DFT results

| Crystal | Symmetry | Theory | Result |
|---|---|---|---|
| KAcSn2Cl8 | P-1 | r²SCAN+rVV10 | calculated least direct gap 3.91 eV; calculated band gap with spin-orbit coupling 3.71 eV |
| LaAs<sub>2</sub> | P2<sub>1</sub>/c | hybrid DFT (HSE06) | calculated least direct gap 1.21 eV; calculated band gap with spin-orbit coupling 0.37 eV |
| RbIn2TaCl8 | P2/m | hybrid DFT (HSE06) | calculated least direct gap 1.56 eV; calculated band gap with spin-orbit coupling 1.48 eV; calculated least direct gap with spin-orbit coupling 1.52 eV |
| BaSrVF<sub>6</sub> | P-31c | hybrid DFT (HSE06) | calculated least direct gap 3.05 eV |